Simulation summary

P63/mmc Ta4AlC3(0001) on P63/mmc WS2(0001) was studied in r2SCAN+rVV10, where its closest atomic contact across the interface equals 2.51 Å and its dipole-induced potential shift at the interface equals 0.465 eV.
Within r2SCAN+rVV10, TiAl (001) on top of ErNiSb (100) is found to have a closest atomic contact across the interface of 2.45 Å and a dipole-induced potential shift at the interface of 1.06 eV.
Within r2SCAN+rVV10, Pm-3m YZn(100) on Pnma Sb2S3(100) is found to have a closest atomic contact across the interface of 2.53 Å and a dipole-induced potential shift at the interface of -1.38 eV.
Cu (111) on top of Ba2Bi2O5 (10-1) was studied in r2SCAN+rVV10, where its closest atomic contact across the interface equals 2.01 Å and its dipole-induced potential shift at the interface equals 2.27 eV.
Zr (0001) on top of ScAl3C3 (10-10) was studied in r2SCAN+rVV10, where its closest atomic contact across the interface equals 2.44 Å and its dipole-induced potential shift at the interface equals 0.724 eV.
Pt2B (0001) on top of cubic CdSe (110) was studied in r2SCAN+rVV10, where its closest atomic contact across the interface equals 2.50 Å and its dipole-induced potential shift at the interface equals 0.633 eV.
Within r2SCAN+rVV10, LaPb3 (110) on top of La2SiO5 (100) is found to have a closest atomic contact across the interface of 2.42 Å and a dipole-induced potential shift at the interface of 1.92 eV.
Within r2SCAN+rVV10, SiTe2 (0001) on top of CaCO3 (0001) is found to have a closest atomic contact across the interface of 3.00 Å and a dipole-induced potential shift at the interface of 0.148 eV.